## NiCoSi₄(100) surface (C2/m), 12.3 Å thin film
DFT-PBEsol results
density of states within about 0.2 eV of the Fermi level: 0.258 states/eV per atom

## AlAg(11-20) surface (P-6m2), 4.5 Å thin film
PBE+D3(BJ) results
remark: doubtful
density of states within about 0.2 eV of the Fermi level: 0.531 states/eV per atom

## RhCo (R-3m), (11-20) surface, 4.0 Å film
DFT-PBE results
density of states within about 0.2 eV of the Fermi level: 1.626 states/eV per atom
spin polarisation near the Fermi level: -33.48 %
largest spin moment on one atom: 2.094 μB

## B2 CaCd (Pm-3m), (110) surface, 10.7 Å film
DFT-PBEsol results
remark: doubtful
density of states within about 0.2 eV of the Fermi level: 0.784 states/eV per atom

## Si3C, (11-20) film, about 8 Å thick, with Sn for the outermost Si
DFT (LDA) results
density of states within about 0.2 eV of the Fermi level: 0.276 states/eV per atom

## Zr₄CN (Cmmm)
DFT-PBEsol results
density of states within about 0.2 eV of the Fermi level: 0.633 states/eV per atom
shear modulus (Hill average): 92.09 GPa
Young's modulus (Hill average): 235.3 GPa

## Nb₂LiO₅(010) surface (Pmmn), 12.1 Å thin film
DFT-PBE results
density of states within about 0.2 eV of the Fermi level: 0.222 states/eV per atom

## RhRu (R-3m)
DFT-PBEsol results
density of states within about 0.2 eV of the Fermi level: 0.978 states/eV per atom
mean Fermi velocity: 6.276 10⁵ m/s

## GeNiSi(110) surface (F-43m), 4.0 Å thin film
AM05 results
density of states within about 0.2 eV of the Fermi level: 0.426 states/eV per atom

## PdZnMg₂ (Fm-3m)
rev-vdW-DF2 results
density of states within about 0.2 eV of the Fermi level: 0.307 states/eV per atom
mean Fermi velocity: 11.12 10⁵ m/s

## NbTiCN(010) surface (C2/m), 7.7 Å thin film
DFT-PBEsol results
density of states within about 0.2 eV of the Fermi level: 0.471 states/eV per atom

## β-SrSi2 (I41/amd), (110) surface, 4.7 Å film
PBEsol+D3 results
density of states within about 0.2 eV of the Fermi level: 0.357 states/eV per atom

## PbCd (R-3m)
DFT-PBEsol results
density of states within about 0.2 eV of the Fermi level: 0.433 states/eV per atom

## ZrHfC₂ (R-3m)
DFT-PBEsol results
density of states within about 0.2 eV of the Fermi level: 0.148 states/eV per atom

## NiSi, (100) film, thickness of about 8 Å, with substitution of the outermost Si by Ge
DFT (LDA) results
density of states within about 0.2 eV of the Fermi level: 0.557 states/eV per atom

## Ta₂HfC₃(110) surface (I4/mmm), 4.5 Å thin film
DFT-PBEsol results
density of states within about 0.2 eV of the Fermi level: 0.358 states/eV per atom

## α-W(111) surface, 22.8 Å thin film
r²SCAN+rVV10 results
density of states within about 0.2 eV of the Fermi level: 0.402 states/eV per atom

## WMoN (I41md), (110) surface, 6.0 Å film
WC results
density of states within about 0.2 eV of the Fermi level: 0.813 states/eV per atom

## Pd (Fm-3m), (001) surface, 5.9 Å film
DFT-PBEsol results
density of states within about 0.2 eV of the Fermi level: 2.377 states/eV per atom

## SnCuAg₂ (Pmn2₁)
DFT-PBEsol results
density of states within about 0.2 eV of the Fermi level: 0.256 states/eV per atom

## rock-salt NbC (Fm-3m), (001) surface, 17.9 Å film
DFT-PBEsol results
density of states within about 0.2 eV of the Fermi level: 0.391 states/eV per atom

## MoNaSO(11-20) surface (R3m), 4.6 Å thin film
DFT-PBEsol results
density of states within about 0.2 eV of the Fermi level: 0.467 states/eV per atom

## TaSiC₂(11-20) surface (P3m1), 9.6 Å thin film
DFT-PBE results
density of states within about 0.2 eV of the Fermi level: 0.293 states/eV per atom

## GaInSb₂(010) surface (Cm), 11.3 Å thin film
DFT-PBEsol results
density of states within about 0.2 eV of the Fermi level: 0.350 states/eV per atom